First-principles data

## NaSnP [R3m], (10-11) surface
r2SCAN+rVV10 results
remark: may be polar
γ_surf: 0.70 J/m^2

## Hf3Ba3NaO8F3 [#129], no spin
r2SCAN+rVV10 results
computed minimum direct band gap: 4.44 eV